With rMS-RPBEl, we obtain for the (100) surface of LaCuCoP2 (I-4m2) (7.9 Å film) an average DOS within approximately ±0.2 eV of the Fermi level of 0.607 states/eV per atom.
With optPBE-vdW, we obtain for an Ag1 Al1 Sc1 Zn1(110) slab (#216) (film thickness 4.5 Å) an average DOS within approximately ±0.2 eV of the Fermi level of 0.999 states/eV per atom.
With HSE, we obtain for the (111) surface of Sr2Ca6Ir (Fm-3m) (13.0 Å film) (remark: doubtful) an average DOS within approximately ±0.2 eV of the Fermi level of 0.667 states/eV per atom.
With GGA-PBEsol, we obtain for a Ni4 Ru1(110) slab (#87) (film thickness 7.9 Å) an average DOS within approximately ±0.2 eV of the Fermi level of 1.775 states/eV per atom.